{"formula": "Zr3Co2PtAl3", "sg": "P-62m", "xc": "r²SCAN", "average QTAIM charge of Zr [e]": 1.47, "average QTAIM charge of Co [e]": -1.96, "average QTAIM charge of Pt [e]": -3.51, "average QTAIM charge of Al [e]": 1.01}
{"formula": "LaRhPt", "sg": "Imma", "xc": "r²SCAN", "average QTAIM charge of La [e]": 1.44, "average QTAIM charge of Rh [e]": -0.55, "average QTAIM charge of Pt [e]": -0.89}
{"formula": "C13H11BrO2S", "sg": "P-1", "xc": "r2SCAN+rVV10", "average QTAIM charge of C [e]": 0.03, "average QTAIM charge of H [e]": 0.08, "average QTAIM charge of O [e]": -1.25, "average QTAIM charge of S [e]": 1.37, "average QTAIM charge of Br [e]": -0.08}
{"formula": "Mn-Pt-Zn compound MnPt2Zn6", "sg": "C2/m", "xc": "r²SCAN", "average QTAIM charge of Mn [e]": 0.81, "average QTAIM charge of Pt [e]": -1.09, "average QTAIM charge of Zn [e]": 0.23}
{"formula": "Sc-Ti-Al compound ScTi2Al3", "sg": "Imma", "xc": "r²SCAN", "average QTAIM charge of Sc [e]": 1.21, "average QTAIM charge of Ti [e]": 0.77, "average QTAIM charge of Al [e]": -0.92}
{"formula": "Mg-Zr compound Mg7Zr2", "sg": "P-31m", "xc": "r²SCAN", "average QTAIM charge of Mg [e]": 0.65, "average QTAIM charge of Zr [e]": -2.27}
{"formula": "Lu-Os-Pd compound Lu2OsPd", "sg": "P4/mmm", "xc": "r²SCAN", "average QTAIM charge of Lu [e]": 1.54, "average QTAIM charge of Os [e]": -1.79, "average QTAIM charge of Pd [e]": -1.28}
{"formula": "BaIrZn2Al", "sg": "P4/mmm", "xc": "r²SCAN", "average QTAIM charge of Ba [e]": 1.23, "average QTAIM charge of Ir [e]": -2.74, "average QTAIM charge of Zn [e]": 0.05, "average QTAIM charge of Al [e]": 1.41}